[r²SCAN] bcc Mo Σ5 (210)[001] symmetrical tilt grain boundary with Hf impurity, Γ = 1/0.89 atoms/nm² (remark: this method missed its lab check): solute binding energy at the most stable site relative to a substitutional site in bulk Mo, negative if bound = -0.57 eV